{"compound": "Zr4CuGaC2", "space_group": "P-6m2", "method": "HSE06", "calculated bandgap [eV]": 0.00}
{"compound": "Ba2HfZrO6", "space_group": "P4/mmm", "method": "HSE06+BSE", "binding energy E_bind of the lowest momentum-direct exciton [eV]": 0.491, "refractive index at 589 nm including excitonic effects": 2.231}